Calculated properties

## incorporated water (one molecule, as H2O or two hydroxyls) in low-density InGaZnO4 glass (ρ = 5.53 g·cm⁻³), at a site beside a void where it rests at charge 0 as two hydroxyls, with O bonded to In at 2.11 Å, In at 2.16 Å, and O bonded to Ga at 1.89 Å, Zn at 2.02 Å, Fermi level at the conduction band minimum, against water vapour
HISS results
remark: a learned potential made the glass; not checked against measurements, and a related check on crystals missed; without dispersion; one site in one model
E_form, charge state 0: -1.54 eV

## fluorine substituting for oxygen in amorphous indium gallium zinc oxide (In:Ga:Zn = 1:1:4), at an O site with original bond lengths of 1.85 and 1.85 Å (Ga–O) and 1.92 Å (Zn–O), EF at the CBM, relative to ½F2 and ½O2
HSE06 (relaxed in HSE06) results
remark: a learned potential made the glass; not checked against measurements; one site in one model
E_form, charge state +1: -0.29 eV

## AlI2 adsorbed on Al-terminated RuAl(100) precovered with 20.5 O per nm², 1.07 nm² cell
RPBE//rev-vdW-DF2 results
remark: the same calculation in rev-vdW-DF2 missed its lab check on clean surfaces; the surface itself rearranges; the layer rearranges into a lower form than its reference; may include a further rebuilding of the surface
formation energy w.r.t. Al(s) + HI(g) + H2(g): -4.50 eV
change in adsorption energy relative to the clean surface (positive = weaker binding): -1.91 eV

## SiBrI adsorbed on Si-terminated C54-TiSi2(111)
optB88-vdW//rev-vdW-DF2 results
remark: the same calculation in rev-vdW-DF2 missed its lab check; some starts fell apart, so it may be short-lived
E_f (vs. HBr(g), SiH4(g), HI(g), H2(g)): -2.27 eV

## adsorbed Ni(CH2CHCH) on the Ni-terminated (100) surface of δ-Ni2Si (axis convention b < a < c)
optB88-vdW//rev-vdW-DF2 results
remark: the same calculation in rev-vdW-DF2 missed its lab check
formation energy w.r.t. Ni(s) + CH4(g) + H2(g): 2.88 eV

## fluorine substituting for oxygen in amorphous indium gallium zinc oxide (In:Ga:Zn = 1:1:2), at an O site originally bonded to In at 2.04 Å, Zn at 2.07 Å, Zn at 2.10 Å, In at 2.17 Å, Fermi level at the conduction band minimum, against ½F2 and ½O2
DFT-r2SCAN results
remark: a learned potential made the glass; not checked against measurements; one site in one model; in a larger cell the conduction band may take its electrons
E_form, charge state -1: -0.23 eV

## chlorine incorporated in place of oxygen in an amorphous Ga-Zn-O network (Ga-to-Zn ratio of 1 to 2), O site originally coordinated by Ga (1.92 Å) and three Zn (1.96, 1.99, 2.09 Å), EF at the CBM, referenced to ½Cl2 and ½O2
HSE06 (relaxed in HSE06) results
remark: a learned potential made the glass; not checked against measurements; one site in one model; includes a lasting rearrangement of the glass
E_form, charge state +1: 1.46 eV
E_form, charge state -1: 2.47 eV

## NH2(ads) on Mo(321)
RPBE//rev-vdW-DF2 results
remark: the same calculation in rev-vdW-DF2 missed its lab check
formation energy w.r.t. NH3(g) + H2(g): -1.31 eV